crystal; case; theory; remark; result
α-cristobalite SiO₂(101) with single silanols (one OH per surface Si) at 4.9 per nm²; reaction O-H* + CrO2Cl2 → O-CrO2Cl* + HCl (first ligand exchange), A = 1.63 nm² per surface cell; transition-state theory on r2SCAN+rVV10; this method missed its lab check on barriers; "log10 of the rate of crossing the barrier in s⁻¹ (from the gas at 1 Torr, per free site, 100 °C) -3.4; log10 of the rate of crossing the barrier in s⁻¹ (from the gas at 1 Torr, per free site, 200 °C) -2.6; log10 of the rate of crossing the barrier in s⁻¹ (from the gas at 1 Torr, per free site, 300 °C) -2.1; log10 of the rate of crossing the barrier in s⁻¹ (from the gas at 1 Torr, per free site, 400 °C) -1.8; log10 of the rate constant of crossing the barrier in s⁻¹ (from the adsorbed state, 100 °C) 3.0; log10 of the rate constant of crossing the barrier in s⁻¹ (from the adsorbed state, 200 °C) 4.8"
clean Ge(001)-2×1 at an in-plane strain of −1.5%; reaction SiH3CH3(g) → SiH2CH3* + H* (dissociative adsorption) at the two atoms of one dimer (bare Ge and bare Ge), A = 2.48 nm² per surface cell; transition-state theory on HSE06-D3(BJ)//r2SCAN+rVV10; r2SCAN+rVV10 missed its lab check on barriers; "log10 of the rate of crossing the barrier in s⁻¹ (from the gas at 1 Torr, per free site, 300 °C) 0.6; log10 of the rate of crossing the barrier in s⁻¹ (from the gas at 1 Torr, per free site, 400 °C) 0.8; log10 of the rate of crossing the barrier in s⁻¹ (from the gas at 1 Torr, per free site, 500 °C) 1.0; log10 of the rate constant of crossing the barrier in s⁻¹ (from the adsorbed state, 300 °C) 6.0; log10 of the rate constant of crossing the barrier in s⁻¹ (from the adsorbed state, 400 °C) 6.9; log10 of the rate constant of crossing the barrier in s⁻¹ (from the adsorbed state, 500 °C) 7.6"
bare (110) surface of GaAs; etch step PF3(g) → F (on 1 Ga) + PF2 (on 1 As) (PF3 breaking its P-F bond), simulation cell of 1.35 nm²; transition-state theory on rev-vdW-DF2//r2SCAN+rVV10; not checked against measurements; "log10 of the rate of crossing the barrier in s⁻¹ (from the gas at 1 Torr, per free site, 25 °C) -3.1; log10 of the rate of crossing the barrier in s⁻¹ (from the gas at 1 Torr, per free site, 250 °C) -1.1; log10 of the rate of crossing the barrier in s⁻¹ (from the gas at 1 Torr, per free site, 600 °C) 0.1; log10 of the rate constant of crossing the barrier in s⁻¹ (from the adsorbed state, 25 °C) 3.3; log10 of the rate constant of crossing the barrier in s⁻¹ (from the adsorbed state, 250 °C) 7.1; log10 of the rate constant of crossing the barrier in s⁻¹ (from the adsorbed state, 600 °C) 9.2"